Task: estimate the r²SCAN result for ordered GeTe0.75S0.25 [P2/c].
Answer: ΔH_f -0.03 eV per atom

Task: estimate the PET-MAD, anharmonic (SCPH), on a structure that the potential relaxed and DFT didn't result for ScWC2 (scandium tungsten carbide) [R-3m] (temperature: 300).
Answer: MLIP-based SCPH lowest static phonon frequency of the superlattice at 300 K 64 1/cm, static ω of the softest cell-doubling phonon (T = 300 K, SCPH, ML potential) 67 1/cm, anharmonicity score σ^A with quantum zero-point fluctuations at 300 K from SCPH using an MLIP 0.23, SCPH phonon free energy at 300 K using a machine learning interatomic potential 39.4 meV/atom, temperature above which the structure is dynamically stable by SCPH with a machine-learning interatomic potential 0.0 K and lattice anharmonicity σ at 300 K (SCPH with a machine-learned force field, zero-point effects omitted) 0.23

Q: What does HSE give for CuAl3P2Se2 [P-4m2]?
A: The magnetic moment per atom is 0.00 μ_B/atom.

Q: What does r²SCAN give for MnPdAs (manganese palladium arsenide) [P-62m] (remark: the magnetic order is undecided)?
A: The saturation magnetisation μ_0M_s is 0.98 T, the magnitude of the spin polarization at the Fermi level is 75 % and the lowest energy among non-FM spin configurations, referenced to FM is 4 meV per magnetic atom.

Q: What does r²SCAN give for HfSi2O6 [P42/mnm]?
A: The magnetic moment per atom is 0.00 μ_B/atom.

Q: What does HSE06+D3 give for Bi2SbTe3 [P-3m1]?
A: The density ρ is 8.06 g/cc and the E_hull (compound itself excluded from the hull) is 7 meV/atom.

Q: What does r²SCAN give for intermetallic Ca5Al2Bi6 [Pbam]?
A: The middle principal plasma frequency normalised by the highest is 0.84, the solar absorptance of a flat surface is 62 %, the luminous transmittance in daylight (200 nm film) is 0.00 %, the localised surface plasmon Q factor (−ε_1/ε_2) for 555 nm light is 0.00, the reflectivity at 555 nm is 40 % and the variation of reflectance R with polarisation at 555 nm is 5 points.

Q: What does r²SCAN give for Tb2RhAl3 [P63/mmc]?
A: The cell volume per atom is 19.2 Å³/atom.

Q: What does r²SCAN with the gap of HSE06, with independent particles give for SrZnOTe [P63mc]?
A: The maximum refractive index over all polarization directions at a wavelength of 532 nm is 2.60.

Task: estimate the r²SCAN+rVV10 result for Zn2SeS [P3m1].
Answer: largest principal value of the r2SCAN BTE lattice thermal conductivity tensor at 300 K 18.64 W m-1 K-1

Q: What does r²SCAN+rVV10 give for a (100)-oriented surface of Cs3PdF5 (cesium palladium fluoride) [P4/mbm]?
A: The IP is 5.06 eV.

Q: What does HSE give for FeGa2S4 [P-3m1]?
A: The calculated smallest direct band-gap energy E_g,dir is 1.89 eV.